First-principles data

According to RPBE-D3//r²SCAN+rVV10, CF2/α-cristobalite SiO2(101) with 4.9 Si–CH3 nm⁻² (coverage 0.61 per nm², intact) (remark: not checked against measurements; at best metastable, as a reacted form is lower in r2SCAN+rVV10) has an adsorbate binding energy Eb (more negative = stronger binding) of -0.11 eV.